Calculated properties

At the one-shot HSE06 on r2SCAN+rVV10 orbitals and geometries level, a cubic-derived (Fm-3m) HfO$_2$ (111) film with 8 layers of metal ions and vacuum on both sides (bare slab, symmetry preserved) (remark: not checked against measurements; keeps its phase only while its symmetry is held; the k-mesh can miss a band edge) shows a bulk-referenced electron affinity (average of the two surfaces) of 2.45 eV.

At the r2SCAN+rVV10 level, a free-standing (111) film of 2 cation layers cut from polar orthorhombic (Pca21) Hf0.5Zr0.5O2 (polar axis c, Hf and Zr in alternate planes, 1×2 cell, with 1 × (O²⁻ added on the positive face and O²⁻ taken off on the negative face) per 91 Å² cell) (remark: not checked against measurements; it may have no barrier to the lower form; only metastable; the k-mesh can miss a band edge) shows an electron affinity from the bulk CBM at the positive polar surface of 2.81 eV and an electron affinity E$_{vac}$ − E$_C$ (bulk E$_C$, surface with negative bound polarization charge) of 2.40 eV.

According to one-shot HSE06 on r2SCAN+rVV10 orbitals and geometries, a free-standing (-101) film of 8 cation layers cut from monoclinic (P21/c) ZrO2 (with 1 × (O replaced by 2 Cl) on each face per 35 Å² cell) (remark: not checked against measurements; the k-mesh can miss a band edge) has a bulk-referenced electron affinity (average of the two surfaces) of 4.42 eV.